According to r²SCAN, an extra Bi atom in organosilicate glass (SiCOH) with two methyl groups to three Si (charge +2, Fermi level at mid-gap, mean over cells' lowest sites) (remark: not checked against measurements; the glass is a bond-switching model) has a solution energy (against bulk Bi) of 5.15 eV and a solution energy (against a free Bi atom) of 2.87 eV. At the optB86b-vdW on r²SCAN geometries level, the point defect Ge<sub>Si</sub> in tetragonal moly disilicide (MoSi<sub>2</sub>) (space group I4/mmm) (remark: not checked against measurements; may not be converged with the cell's size) shows a solution energy (against bulk Ge and bulk Si) of 0.60 eV. At the optB86b-vdW on r²SCAN geometries level, the point defect In<sub>i</sub> in orthorhombic nickel monosilicide (NiSi) (space group Pnma) (remark: not checked against measurements; it pushes an atom of Ni off its site) shows a solution energy (against bulk In) of 3.78 eV. According to PBEsol on r²SCAN geometries, the point defect Ru<sub>Cu</sub> in cubic copper (Cu) (space group Fm-3m) (remark: not checked against measurements) has a solution energy (against bulk Ru) of 1.09 eV. According to r²SCAN+rVV10 on r²SCAN geometries, an extra Sb atom in organosilicate glass (SiCOH) with one methyl group to each Si (charge 0, mean over cells' lowest sites) (remark: not checked against measurements; the glass is a bond-switching model) has a solution energy (against bulk Sb) of 2.04 eV and a solution energy (against a free Sb atom) of -0.75 eV. According to r²SCAN+rVV10, one HF molecule in a-SiCN:H (39 at.% H, Si<sub>36</sub>N<sub>22</sub>C<sub>28</sub>H<sub>54</sub>) (at the minimum-energy site of one simulation cell, centre 2.23 Å from the closest atom of the guest-free glass, closest contact H···N = 1.54 Å) (remark: not checked against measurements; the glass is a bond-switching model; for the intact gas, which may also react with the glass) has a solution energy (from the free gas, negative if bound) of -0.86 eV and a zero-point correction to the solution energy of 0.05 eV. According to r²SCAN on r²SCAN+rVV10 geometries, one Cl2 molecule in organosilicate glass (SiCOH) with one methyl group to three Si (modelled as Si30C10O55H30) (at one cell's lowest site, centred 2.51 Å from the nearest atom of the undisturbed glass, closest contact Cl to H 2.92 Å) (remark: not checked against measurements; the glass is a bond-switching model) has a solution energy (from the free gas, negative if bound) of -0.17 eV. According to r²SCAN, Si on Ti's site in TiAl3 (space group I4/mmm) (remark: not checked against measurements) has a solution energy (against bulk Si and bulk Ti) of 3.24 eV. At the r²SCAN+rVV10 level, one CO molecule in hydrogenated a-SiC containing 42 atom % H (Si<sub>40</sub>C<sub>44</sub>H<sub>60</sub> supercell) (at the minimum-energy site of one simulation cell, centre 2.28 Å from the closest atom of the guest-free glass, closest contact C···H = 2.24 Å) (remark: not checked against measurements; the glass is a bond-switching model; for the intact gas, which may also react with the glass) shows a solution energy (from the free gas, negative if bound) of -0.03 eV and a zero-point correction to the solution energy of 0.04 eV. According to rev-vdW-DF2 on r²SCAN+rVV10 geometries, one Ar atom in organosilicate glass (SiCOH) with 25% of the bridging O atoms replaced by CH<sub>2</sub> (Si<sub>32</sub>C<sub>16</sub>O<sub>48</sub>H<sub>32</sub> supercell) (at the minimum-energy site of one simulation cell, centre 2.8 Å from the closest atom of the guest-free glass, closest contact Ar···H = 2.83 Å) (remark: not checked against measurements; the glass is a bond-switching model) has a solution energy (from the free gas, negative if bound) of -0.23 eV. At the PBEsol on r²SCAN geometries level, the point defect Pt<sub>Zr</sub> in cubic zirconium(III) nitride (ZrN) (space group Fm-3m) (element-rich limits at μ<sub>i</sub> = μ<sub>i</sub>(pure element) or where a vacancy formation energy reaches zero, other compounds neglected) (remark: not checked against measurements) shows a solution energy (Zr-rich, Pt from bulk Pt) of 5.29 eV and a solution energy (N-rich, Pt from bulk Pt) of 2.32 eV. At the PBEsol on r²SCAN geometries level, an excess Cu atom in non-crystalline Y<sub>2</sub>O<sub>3</sub> (defect charge +1, E<sub>F</sub> at mid-gap, mean over cells (lowest-energy site in each)) (remark: not checked against measurements; a learned potential made the glass; the glass settled further in some cells) shows a solution energy (against bulk Cu) of 0.12 eV and a solution energy (against a free Cu atom) of -3.95 eV. At the optB86b-vdW on r²SCAN geometries level, the point defect Ru<sub>Si</sub> in tetragonal tungsten silicide (WSi<sub>2</sub>) (space group I4/mmm) (element-rich limits at μ<sub>i</sub> = μ<sub>i</sub>(pure element) or where a vacancy formation energy reaches zero, other compounds neglected) (remark: not checked against measurements; may not be converged with the cell's size) shows a solution energy (W-rich, Ru from bulk Ru) of 2.48 eV and a solution energy (Si-rich, Ru from bulk Ru) of 2.94 eV. At the r²SCAN level, an excess Ge atom in non-crystalline Si<sub>3</sub>N<sub>4</sub> (defect charge +1, E<sub>F</sub> at mid-gap, mean over cells (lowest-energy site in each)) (remark: not checked against measurements; a learned potential made the glass; the guest binds to a flaw of the glass in some cells; charge or spin leaves the guest in some cells) shows a solution energy (against bulk Ge) of 2.66 eV and a solution energy (against a free Ge atom) of -1.22 eV. According to PBEsol on r²SCAN geometries, the point defect Ag<sub>Si</sub> in orthorhombic titanium disilicide (TiSi<sub>2</sub>) (space group Fddd) (remark: not checked against measurements) has a solution energy (against bulk Ag and bulk Si) of 2.46 eV. At the r²SCAN level, N trapped at a vacancy in Nb (space group Im-3m) (N next to 6 Nb, including the vacancy's formation, N taken from NH3 with release of H2) (remark: not checked against measurements) shows a solution energy (without zero-point energy) of 0.70 eV and a solution energy (with zero-point energy) of 0.27 eV. At the r²SCAN+rVV10 on rescaled r²SCAN geometries level, the point defect Cl<sub>i</sub> in cubic palladium (Pd) (space group Fm-3m) (ground-state configuration, Cl adjacent to 6 Pd, Cl<sub>2</sub> gas as the Cl reservoir) (remark: not checked against measurements; run without spin, though r2SCAN would give the crystal moments) shows a solution energy (without zero-point energy) of 3.03 eV and a solution energy (with zero-point energy from r2SCAN) of 3.07 eV. At the rev-vdW-DF2 on r²SCAN+rVV10 geometries level, one CO2 molecule in densified form of amorphous SiO<sub>2</sub> (at the minimum-energy site of one simulation cell, centre 2.01 Å from the closest atom of the guest-free glass, closest contact C···O = 2.47 Å) (remark: not checked against measurements; the glass is a bond-switching model) shows a solution energy (from the free gas, negative if bound) of 0.41 eV. At the r²SCAN+rVV10 level, one CH4 molecule in phosphosilicate glass (PSG) with P:Si = 1:8 (Si<sub>32</sub>P<sub>4</sub>O<sub>74</sub> model) (at the minimum-energy site of one simulation cell, centre 3.19 Å from the closest atom of the guest-free glass, closest contact H···O = 2.63 Å) (remark: not checked against measurements; the glass is a bond-switching model) shows a solution energy (from the free gas, negative if bound) of -0.34 eV and a zero-point correction to the solution energy of 0.04 eV. At the rev-vdW-DF2 on r²SCAN+rVV10 geometries level, one HCl molecule in amorphous carbon hydrogenated to 36 at.% H (model composition C<sub>96</sub>H<sub>54</sub>) (at the minimum-energy site of one simulation cell, centre 2.66 Å from the closest atom of the guest-free glass, closest contact H···C = 1.99 Å) (remark: not checked against measurements; the glass is a bond-switching model; for the intact gas, which may also react with the glass) shows a solution energy (from the free gas, negative if bound) of -0.59 eV. At the r²SCAN+rVV10 on rescaled r²SCAN geometries level, the point defect N<sub>i</sub> in cubic tantalum(IV) carbide (TaC) (space group Fm-3m) (ground-state site, N–C coordination number 1, nitrogen uptake from NH<sub>3</sub> with H<sub>2</sub> evolution) (remark: not checked against measurements) shows a solution energy (without zero-point energy) of 4.81 eV and a solution energy (with zero-point energy from r2SCAN) of 4.43 eV. According to PBEsol on rescaled r²SCAN geometries, the bound Ar–vacancy pair, with the vacancy on the Cu site, in tetragonal copper dialuminide (CuAl<sub>2</sub>) (space group I4/mcm) (Ar next to 11 Al and 3 Cu, one Al atom moved from its own site to a site of Cu, including the vacancy's formation, Ar taken from Ar gas, removed Cu referred to the pure element) (remark: not checked against measurements) has a solution energy (without zero-point energy) of 5.30 eV and a solution energy (with zero-point energy from r2SCAN) of 5.34 eV. According to r²SCAN, the point defect W<sub>Ta</sub> in cubic elemental tantalum (Ta) (space group Im-3m) (remark: not checked against measurements) has a solution energy (against bulk W) of -0.20 eV. According to optB86b-vdW on r²SCAN geometries, the point defect Cu<sub>C</sub> in trigonal ditantalum carbide (Ta<sub>2</sub>C) (space group P-3m1) (remark: not checked against measurements) has a solution energy (against bulk Cu and diamond) of 5.79 eV. At the rev-vdW-DF2 on r²SCAN+rVV10 geometries level, one H2 molecule in ZrO<sub>2</sub> (amorphous) (at the minimum-energy site of one simulation cell, centre 2.21 Å from the closest atom of the guest-free glass, closest contact H···O = 2.28 Å) (remark: not checked against measurements; a learned potential made the glass; bonds of the glass change; for the intact gas, which may also react with the glass) shows a solution energy (from the free gas, negative if bound) of 0.31 eV. According to DD-PBE0 on r²SCAN geometries, an excess Sn atom in non-crystalline Al<sub>2</sub>O<sub>3</sub> (defect charge +2, E<sub>F</sub> at mid-gap, mean over cells (lowest-energy site in each)) (remark: not checked against measurements; a learned potential made the glass; this method may prefer other sites) has a solution energy (against a free Sn atom) of -2.66 eV. According to PBEsol on r²SCAN geometries, Ag on N's site in Ta4N5 (space group I4/m) (the lowest of the inequivalent sites) (remark: not checked against measurements) has a solution energy (against bulk Ag and N2) of 4.90 eV. According to PBE0-D3(BJ) on r²SCAN+rVV10 geometries, one Ne atom in hydrogenated amorphous silicon, with 10% H (modelled as H12Si108) (at one cell's lowest site, centred 2.9 Å from the nearest atom of the undisturbed glass, closest contact Ne to Si 2.96 Å) (remark: not checked against measurements; a learned potential made the glass) has a solution energy (from the free gas, negative if bound) of 0.17 eV. At the r²SCAN on r²SCAN+rVV10 geometries level, one NH3 molecule in F-doped silicon oxide (SiOF) with 7 at.% F (amorphous Si<sub>36</sub>F<sub>8</sub>O<sub>68</sub> model) (at the minimum-energy site of one simulation cell, centre 2.38 Å from the closest atom of the guest-free glass, closest contact N···Si = 1.99 Å) (remark: not checked against measurements; the glass is a bond-switching model) shows a solution energy (from the free gas, negative if bound) of -0.44 eV. According to PBEsol on r²SCAN geometries, Al on Nb's site in Nb4N3 (space group I4/mmm) (the lowest of the inequivalent sites) (remark: not checked against measurements) has a solution energy (against bulk Al and bulk Nb) of 0.96 eV. According to r²SCAN+rVV10, one triplet O2 molecule in Al<sub>2</sub>SiO<sub>5</sub> (amorphous) (at the minimum-energy site of one simulation cell, centre 2.72 Å from the closest atom of the guest-free glass, closest contact O···Al = 2.67 Å) (remark: not checked against measurements; a learned potential made the glass; the search can miss sites where the gas takes an electron or reacts) has a solution energy (from the free gas, negative if bound) of -0.31 eV and a zero-point correction to the solution energy of 0.03 eV. According to PBEsol on rescaled r²SCAN geometries, the bound C–vacancy pair, with the vacancy on the Al site, in tetragonal titanium monoaluminide (TiAl) (space group P4/mmm) (C with 4 Ti and 1 Al neighbors, incl. vacancy formation, μ_C from CH<sub>4</sub> with H<sub>2</sub> released, μ_Al from pure Al) (remark: not checked against measurements; run without spin, though r2SCAN would give the crystal moments) has a solution energy (without zero-point energy) of 3.31 eV and a solution energy (with zero-point energy from r2SCAN) of 2.76 eV.